First-principles data

[HSE06] La4Al2O (I4/mmm): volume = 28.8 Å³ per atom
[PBEsol] Pt2 Ti1, slab model of the (010) surface, thickness ≈ 8 Å, Pd substituted for the outermost Pt: spin polarisation near the Fermi level = 10.87 %, largest spin moment on one atom = 0.514 μB
[LDA] B2 Ga1 P2 Sb1 (No. 156) (remark: doubtful: the gap is so narrow that the bands may be inverted): mean electron mass = 0.33 electron masses
[r²SCAN+D3(BJ)] Br2 O1 Sr2 (No. 72), nitrogen replacing oxygen (N_{O}), site fraction 1/6: calculated widest gap near the Fermi level = 1.499 eV, calculated gap between filled and empty levels = 1.164 eV
[LDA] silicon dioxide (SiO₂) (No. 72), bismuth replacing silicon (Bi_{Si}) (site 1 of 2), site fraction 1/12: net spin moment of the cell = 1 μB, largest spin moment on one atom = 0.229 μB
[HSE06] Ba2Pd3Ga4Sn (C222), neutral H interstitial, 30-atom cell: density of states within about 0.4 eV of the Fermi level = 0.401 states/eV per atom
[HSE12] Ag1 Pd3 Se6 (No. 146) (remark: doubtful): density of states within about 0.4 eV of the Fermi level = 0.291 states/eV per atom
[HLE17] Au1 Rb1 S2 (No. 127) (remark: doubtful): hole mass (harmonic mean over directions) = 1.452 m_e
[r2SCAN] Mo1 Ta2 (No. 164), tungsten replacing tantalum (W_{Ta}) (next to 6 Mo and 2 Ta), site fraction 1/24: density of states within about 0.4 eV of the Fermi level = 0.907 states/eV per atom
[HSE06] beta-PbO2 (P42/mnm), (001) surface, 5.1 Å film: electron affinity = 6.00 eV
[r2SCAN] Al2 Pd3 Y1 (No. 194): lattice constant a = 4.329 Å, lattice constant c = 12.69 Å
[LDA] Ag1 As2 Au1 Ca2, slab model of the (112̄0) surface, approximately 9 Å thick: electron affinity = 3.73 eV
[mBEEF] Ca2 Cu4 Mg1(101) (No. 140), thickness t = 15.0 Å (remark: doubtful: it includes the strain energy of another functional's geometry): surface energy = 0.81 J/m²
[HSE06] Al3 Ce1 Ni2 (No. 191), lutetium replacing cerium (Lu_{Ce}), site fraction 1/6 (remark: doubtful: it includes the strain energy of another functional's geometry): substitution energy = 0.09 eV
[r²SCAN-L] Bi2 Pd9 Zn1 (No. 123) (remark: doubtful: it includes the strain energy of another functional's geometry): energy of formation = -0.27 eV per atom
[r²SCAN+SOC] Sc3 Se2 Si1(010) (No. 15), thickness t = 5.7 Å: density of states within about 0.2 eV of the Fermi level = 0.551 states/eV per atom